Simulation summary

DD-r2SCAN predicts that Nb_i in silicon (μ_tot(q = +2) = 3 μB, μ_tot(q = +1) = 2 μB) (remark: such values missed their lab check) has a vertical emission energy for recombination of a conduction band electron with the defect in charge state +2 of 0.87 eV, an optical ionization energy (vertical) for electron detrapping from charge +1 of 1.02 eV, a vertical emission energy for radiative hole capture at charge state +1 of 0.13 eV and a vertical excitation energy from the VBM to the defect level, initial charge state +2 of 0.28 eV.
HISS gives C_O in monoclinic hafnium oxide (at the O site with 3 Hf neighbors (average distance 2.08 Å), spin moment 1 μB in the +5 charge state and 0 μB in the +4 charge state) (remark: it has rearranged away from the named sites; one charge is never the lowest (negative U); such values missed their lab check) a vertical emission energy for recombination of a conduction band electron with the defect in charge state +5 of 1.45 eV.
HISS predicts that P_O in quartz (silica) in P3_221, trigonal (M_tot = 1 μ_B at q = +2, M_tot = 2 μ_B at q = +1, metastable state at q = +2) (remark: it has rearranged away from the named sites; the spin is unsure; such values missed their lab check) has a vertical emission energy for recombination of a conduction band electron with the defect in charge state +2 of 3.65 eV and a vertical excitation energy from the VBM to the defect level, initial charge state +2 of 5.33 eV.
DD-r2SCAN predicts that Hg on Ga's site in wurtzite GaN in P63mc (net spin 2 μB at charge +1 and 1 μB at charge 0) (remark: such values missed their lab check) has a vertical emission energy for recombination of a conduction band electron with the defect in charge state +1 of 2.73 eV, an optical ionization energy (vertical) for electron detrapping from charge 0 of 3.60 eV, a vertical emission energy for radiative hole capture at charge state 0 of 0.09 eV and a vertical excitation energy from the VBM to the defect level, initial charge state +1 of 0.96 eV.